compound  system  method  remark  O 1s binding energy shift without final-state effects, relative to the O average in the defect-free film [eV]  O 1s BE shift (initial state only, same atom, defective minus pristine) [eV]
amorphous InGaZnO4 with a low mass density of 5.24 g cm⁻³  O atom (bonded to 2 In and 2 Ga; 2.98 Å from the defect) at an O vacancy holding two H (charge 0; as two H on metals; the missing O was bonded to 2 Ga and 1 Zn; nearest metals Ga at 1.9 Å, Zn at 2.1 Å, Ga at 2.2 Å, In at 3.4 Å and Ga at 3.7 Å)  DFT-r2SCAN  not checked against measurements; a learned potential made the glass; with the core hole its sign may differ  0.46  -0.16